Computed values

Task: estimate the r2SCAN+rVV10 result for TaTiSe (space group P4/nmm).
Answer: exfoliation energy 30.9 meV/Å², exfoliation energy 58 meV/atom, layer states at Fermi level 0.52 per eV per atom, layer work function 4.34 eV and layer thickness between outermost nuclei 7.04 Å

Task: estimate the r2SCAN+rVV10 result for AsTeS2 (space group P1).
Answer: exfoliation energy 15.5 meV/Å², exfoliation energy 77 meV/atom and layer step in vacuum level 0.01 eV

Task: estimate the r2SCAN+rVV10 result for Sb3O2S2 (space group C2/m).
Answer: exfoliation energy 35.0 meV/Å², exfoliation energy 125 meV/atom, layer states at Fermi level 0.28 per eV per atom, layer work function 5.23 eV and layer thickness between outermost nuclei 3.44 Å

Task: estimate the r2SCAN+rVV10 result for Nb2HfTe2 (space group I4/mmm).
Answer: exfoliation energy 30.0 meV/Å², exfoliation energy 75 meV/atom, layer states at Fermi level 0.69 per eV per atom, layer work function 3.95 eV and layer thickness between outermost nuclei 6.05 Å